Calculated properties

[r2SCAN] Ir (space group Fm-3m, no. 225), unsupported (111) film with a thickness of 0.67 nm, made, 3-atomic-layer-thick film: N(E_F) = 1.19 states/(eV atom)
[PBEsol on rescaled r2SCAN geometries] W (space group Im-3m, no. 229), unsupported (110) film with a thickness of 0.67 nm, made, 3-atomic-layer-thick film: N(E_F) = 0.921 states/(eV atom)
[PBEsol] Ti3Al (space group P63/mmc, no. 194), disorder due to antisite defects, long-range order parameter S = 0.00, with 1 fully ordered and 0 fully disordered: N(E_F) = 0.97 states/(eV atom), per-atom energy increase over the pristine crystal = 0.103 eV/atom
[PBEsol on rescaled r2SCAN geometries] Al3Sc (space group Pm-3m, no. 221), unsupported (110) film with a thickness of 1.88 nm, made, 13 atomic layers, symmetric Al termination: N(E_F) = 0.457 states/(eV atom)
[PBEsol] Pd2Si (space group P-62m), randomly placed Pd vacancies, 5.8 per 100 lattice sites, or 9% of the Pd sites (remark: a cell changed shape, which a film might not allow): N(E_F) = 0.21 states/(eV atom)
[PBEsol on rescaled r2SCAN geometries] PtAl (space group P213, no. 198), freestanding nanowire (growth direction [110], diameter 1.2 nm), 54 atoms per unit cell, composition Al27Pt27: N(E_F) = 0.388 states/(eV atom)
[r2SCAN on PBEsol geometries] Cu (space group Fm-3m, no. 225), oxygen atoms inserted at random interstitial positions, defect-to-lattice-site ratio 5.8:100: N(E_F) = 0.29 states/(eV atom)
[r2SCAN] TiSi (space group Pnma, no. 62), freestanding nanowire (growth direction [100], diameter 0.59 nm), 12 atoms per unit cell, composition Ti6Si6 (remark: partly reconstructed from the ideal cut; magnetic here, unlike the bulk, perhaps spuriously): Fermi-level density of states D(E_F) after broadening (E_F lying in the energy gap) = 0.0022 states/(eV atom)
[PBEsol] PdAl (space group P213, no. 198), Al randomly substituted for Pd, 12% of Pd sites, equivalent to 6.2 per 100 total lattice sites: N(E_F) = 0.26 states/(eV atom)
[LDA on PBEsol geometries] TiC (space group Fm-3m), randomly placed Cl atoms on C sites, 5.8 per 100 lattice sites, or 12% of the C sites: N(E_F) = 0.27 states/(eV atom)
[r2SCAN] TiAl (space group P4/mmm), free-standing 0.7 nm thick (110) film, indices of the four-atom cell, 5 atomic layers, both faces Al-terminated (remark: magnetic here, unlike the bulk, perhaps spuriously; functionals differ widely on its moments): N(E_F) = 0.625 states/(eV atom)
[PBEsol on rescaled r2SCAN geometries] RuAl (space group Pm-3m), free-standing 0.96 nm diameter [111] nanowire, 28 atoms per repeat, as Al14Ru14 (remark: functionals differ widely on its moments): N(E_F) = 1.13 states/(eV atom)
[LDA on PBEsol geometries] Al3Hf (space group I4/mmm), randomly placed Al vacancies, D022 structure, 6.2 per 100 lattice sites, or 8% of the Al sites: N(E_F) = 0.47 states/(eV atom)
[PBEsol] WC (space group P-6m2, no. 187), Si randomly substituted for W, 6% of W sites, equivalent to 2.9 per 100 total lattice sites: N(E_F) = 0.23 states/(eV atom)
[LDA on PBEsol geometries] Ti (space group P63/mmc, no. 194), Al randomly substituted for Ti, defect-to-lattice-site ratio 12.0:100: N(E_F) = 0.98 states/(eV atom)
[PBEsol on rescaled r2SCAN geometries] IrSi (space group Pnma), free-standing 0.62 nm diameter [100] nanowire, 12 atoms per repeat, as Ir6Si6 (remark: functionals differ widely on its moments): N(E_F) = 0.842 states/(eV atom)
[PBEsol on rescaled r2SCAN geometries] RhSi (space group Pnma, no. 62), freestanding nanowire (growth direction [010], diameter 1.06 nm), 20 atoms per unit cell, composition Rh10Si10 (remark: partly reconstructed from the ideal cut): N(E_F) = 0.714 states/(eV atom)
[PBEsol] a-W5Si3, generated by melt quenching (remark: a learned potential made the glass): electronic density of states at the Fermi energy = 0.55 states/(eV atom), energy above the I4/mcm crystal = 0.293 eV/atom
[r2SCAN] CuAl2 (space group I4/mcm, no. 140), unsupported (110) film with a thickness of 3.11 nm, made, 29 atomic planes, both surfaces truncated at the Al plane 1.35 Å above the next Al plane: N(E_F) = 0.340 states/(eV atom)
[r2SCAN on PBEsol geometries] TiSi2 (space group Cmcm, no. 63), Ti randomly substituted for Si, 9% of Si sites, equivalent to 6.1 per 100 total lattice sites: N(E_F) = 0.36 states/(eV atom)
[LDA on PBEsol geometries] Ni2Si (space group Pnma, no. 62), random vacancies on the Si sublattice, 9% of Si sites, equivalent to 3.1 per 100 total lattice sites: N(E_F) = 0.35 states/(eV atom)
[LDA on PBEsol geometries] amorphous Mo65Al35, melt-quenched (remark: a learned potential made the glass): electronic density of states at the Fermi energy = 0.65 states/(eV atom)
[PBEsol] Co (space group P63/mmc, no. 194), Si randomly substituted for Co, defect-to-lattice-site ratio 3.1:100, initial spin moments aligned parallel: N(E_F) = 0.85 states/(eV atom)
[PBEsol + non-self-consistent spin-orbit coupling on rescaled r2SCAN geometries] Ag (space group Fm-3m, no. 225), unsupported (111) film with a thickness of 0.71 nm, made, 3-atomic-layer-thick film: N(E_F) = 0.292 states/(eV atom)
[r2SCAN on PBEsol geometries] TaSi2 (space group P6222, no. 180), random vacancies on the Si sublattice, 9% of Si sites, equivalent to 5.8 per 100 total lattice sites: N(E_F) = 0.31 states/(eV atom)
[LDA on PBEsol geometries] Al2Lu (space group Fd-3m, no. 227), Lu randomly substituted for Al, 9% of Al sites, equivalent to 5.9 per 100 total lattice sites: N(E_F) = 0.58 states/(eV atom)
[LDA on PBEsol geometries] AuAl2 (space group Fm-3m, no. 225), random vacancies on the Au sublattice, 17% of Au sites, equivalent to 5.8 per 100 total lattice sites (remark: many defects may have changed form on relaxing): N(E_F) = 0.31 states/(eV atom)
[r2SCAN on PBEsol geometries] TaC (space group Fm-3m, no. 225), W randomly substituted for Ta, 24% of Ta sites, equivalent to 12.0 per 100 total lattice sites: N(E_F) = 0.30 states/(eV atom)
[PBEsol + non-self-consistent spin-orbit coupling on rescaled r2SCAN geometries] Au (space group Fm-3m, no. 225), unsupported (100) film with a thickness of 1.86 nm, made, 9-atomic-layer-thick film: N(E_F) = 0.306 states/(eV atom)
[r2SCAN] TaAs (space group I41md, no. 109), freestanding nanowire (growth direction [110], diameter 1.28 nm), 36 atoms per unit cell, composition Ta18As18 (remark: partly reconstructed from the ideal cut): N(E_F) = 0.478 states/(eV atom)
[LDA on PBEsol geometries] WSi2 (space group I4/mmm, no. 139), P randomly substituted for Si, 5% of Si sites, equivalent to 3.2 per 100 total lattice sites: N(E_F) = 0.17 states/(eV atom)
[r2SCAN on PBEsol geometries] CoSi (space group P213, no. 198), random vacancies on the Si sublattice, defect site fraction 3.1/100 overall, 6% on Si sites, spin-polarized with FM initial guess (remark: this functional tends to overestimate metals' moments): N(E_F) = 0.26 states/(eV atom)